Computed values

Compound, Space group, System, Functional, Remark, Result
diamond cubic Si, "Fd3̄m, #227", "Zn-Al pair (Zn_Si–Al_Si), charge 0, spin 1/2, about Cs symmetry, nucleus: Si with 4 Si at 2.35 to 2.36 Å, 3.8 Å from the atom with the most spin, mean of 2 alike", DD-PBE0 on HSE06 geometries, the cell is far too small for this state; the isotropic part lacks core polarization, ²⁹Si a_iso -4.19 MHz; axial component b of the ²⁹Si hyperfine tensor (A∥ = a + 2b) -3.28 MHz
SiH₂Cl₂* → SiH₂Cl* + Cl* on Co/Si-terminated CoSi(100), -, -, harmonic transition-state theory on optB88-vdW//rev-vdW-DF2, the same calculation in rev-vdW-DF2 missed its lab check on barriers; it probably has a faster way to split, "200 °C forward rate constant, log10(k/s⁻¹) 8.7; 300 °C forward rate constant, log10(k/s⁻¹) 9.4; 400 °C forward rate constant, log10(k/s⁻¹) 10.0; lg(k_rev/s⁻¹) at 300 °C, site-normalised, unit coverages 8.8; log10 of the reactive sticking probability at 300 °C 0.0"